PBEsol+DMFT predicts that NiV2S4 (nickel vanadium sulfide) (space group C2/m) has a largest long-lived d-shell local moment in the paramagnetic state of 0.482 Bohr magnetons, a max. instantaneous d moment of 1.877 Bohr magnetons and a QP mass enhancement of 1.577.

hybrid DFT (HSE06) predicts that GaGe2Bi (110) (space group I-42d) (8.5 Å film) has a theoretical band-gap energy of 0.00 eV.

DFT-PBEsol predicts that Ag3GaAl2 intermetallic (space group Pmmn) has a D(E) averaged from about 0.4 eV below to about 0.4 eV above E_F of 0.240 states/eV per atom, a Hill shear modulus of 35.91 GPa, a VRH Young's modulus of 96.32 GPa, a Voigt-Reuss-Hill Poisson ratio ν_VRH of 0.341, a longitudinal wave velocity of the polycrystalline aggregate of 4.418 km s⁻¹ and a polycrystalline shear wave velocity of 2.169 km s⁻¹.

DFT-PBEsol predicts that M-DyNbO4 (010) (10.9 Å film) has a mean distance to the closest neighbouring atom of 1.927 Å, a slab thickness d between the centres of the outermost atoms of 10.09 Å and a shortest nearest-neighbor distance of 1.832 Å.

DFT (LDA) predicts that a 2D form of CaBi2O4 (calcium bismuth oxide) (space group R-3m) (2 layers) has a conduction-band effective mass of 1.60 mₑ.

DFT-PBEsol gives Mg2ScZn intermetallic (space group I4/mmm) a formation energy of -0.18 eV/atom.

MACE-MPA-0 (machine-learned potential) predicts that neutral Sc on the Ir site in Sc4IrAl3 intermetallic (space group Pmmm) (32-atom cell, from the pure elements) has a formation enthalpy of 2.61 eV.

HSE06+D3(BJ) predicts that a Sb-on-Te substitution in 1T-SiTe2 (space group P-3m1) (1 in 36) (remark: doubtful) has a substitutional energy of 0.79 eV.